1. orthorhombic Sr2Pt4Zn3Ga (C222), Au_{Zn} (4-fold site), substituted fraction x = 1/9: r2SCAN+SOC (remark: doubtful: it includes the strain energy of another functional's geometry) ΔE_sub 0.68 eV